At the LDA level, polar orthorhombic ZrO<sub>2</sub> (space group 29) with a cation-site Ce fraction of 6.25% ((001) film at +1% biaxial strain, one quasi-random Zr30Ce2O64 cell, uniform polarization reversal with the polar and spacer layers swapping roles) (remark: the same calculation in r2SCAN+rVV10 missed its lab check; real films switch at far lower fields) shows an intrinsic coercive field from the path's steepest slope (forward) of 8.6 MV/cm and an intrinsic coercive field from the path's steepest slope (backward) of 8.6 MV/cm.